Simulation summary

compound	symmetry	case	method	remark	result
Sr₂Fe₃O₅	Cmmm	spins alternating (001) planes	HSE06	-	largest spin moment on one atom 3.691 μB
C₃BrN	P2₁/m	at 2 GPa	r²SCAN+D3(BJ)	-	hole mass (harmonic mean over directions) 1.139 m_e
MoCoSi	P4/nmm	-	r²SCAN-L	-	volume 12.6 Å³ per atom
KLiTlSb	R3m	-	RPA@r²SCAN	doubtful: it includes the strain energy of another functional's geometry	formation energy -0.42 eV per atom
ZrNiSi	Pnma	-	MACE-MPA-0 (machine-learned potential)	-	volume 15.1 Å³ per atom
CaMgAl₄	F4̄3m	-	HSE06	-	density of states within about 0.2 eV of the Fermi level 0.423 states/eV per atom
Mo3Co2Ni	P-6m2	-	PBEsol	-	lowest optical phonon at the zone centre (negative if imaginary) 74.53 cm⁻¹
Ca₄Mg₄Si₃Ge	I4mm	+1.5% biaxial strain in the (001) plane	r²SCAN0	-	computed band gap 1.23 eV
CaRhO₆Br	P312	+2.4% biaxial strain in the (0001) plane	PBEsol	-	energy relative to the unstrained cell 11.62 meV/atom; mean in-plane stress, positive in tension 6.159 GPa
inverse Heusler Ti₂FeGa	F4̄3m	-1.2% uniaxial strain along [111]	TM	-	volume 13.6 Å³ per atom
CoPtNi3Al5	P4mm	P4mm order with 18% unlike pairs	PBEsol+DMFT	-	largest lasting moment of a d shell in the paramagnet 0.187 μB; largest instantaneous moment of a d shell 1.323 μB; mass enhancement of the quasiparticles 1.182
CoSnCl6	R-3	-	PBEsol	-	lowest optical phonon at the zone centre (negative if imaginary) 86.49 cm⁻¹
CoCrRhSe₄	Cm	spins parallel	PBEsol	-	volume 16.7 Å³ per atom
Rb₂N₂F	C2/m	+3.6% shear strain between [001] and [010]	r2SCAN	-	density of states within about 0.2 eV of the Fermi level 0.484 states/eV per atom; energy relative to the unstrained cell 1.150 meV/atom; shear stress 0.471 GPa
Na2AgAuSe2	P-6m2	-	PBEsol	-	lowest optical phonon at the zone centre (negative if imaginary) 32.47 cm⁻¹
C10H12N2	P21/c	at 1 GPa	r²SCAN+D3(BJ)	-	electron effective mass 1.30 electron masses
Li2HCl	R-3m	+3% biaxial strain in the (0001) plane	WC	-	hole mass (harmonic mean over directions) 0.803 m_e; energy relative to the unstrained cell 5.756 meV/atom; mean in-plane stress, positive in tension 2.238 GPa
YGa₃	Pm3̄m	on the lattice of YPt3	WC	-	density of states within about 0.2 eV of the Fermi level 0.368 states/eV per atom; mean Fermi velocity 8.111 10⁵ m/s
L21 TiRu₂Si	-	-0.5% uniaxial strain along [110]	PBEsol	-	density of states within about 0.2 eV of the Fermi level 0.035 states/eV per atom; energy relative to the unstrained cell 0.409 meV/atom; uniaxial stress, positive in tension -1.761 GPa
BaIrSiO6	P312	-	SevenNet-l3i5 (machine-learned potential)	-	formation energy -1.86 eV per atom
Cu6AlGe	P4/mmm	on the lattice of Cu6InGe	rMS-RPBEl	-	density of states within about 0.2 eV of the Fermi level 0.311 states/eV per atom
Ca2HfTiO6	P4/mbm	-	rSCAN	-	computed band gap 2.55 eV
Ga₃Al₂P₂Sb₃	I4̄m2	+4.5% shear strain between [110] and [001]	HSE06	-	computed smallest direct gap 0.860 eV; energy relative to the unstrained cell 7.992 meV/atom; shear stress 2.247 GPa
FeCoNi₂	Pmmm	-	PBEsol	-	density of states within about 0.2 eV of the Fermi level 0.865 states/eV per atom; mean Fermi velocity 2.924 10⁵ m/s; spin polarisation near the Fermi level -63.99 %; largest spin moment on one atom 2.603 μB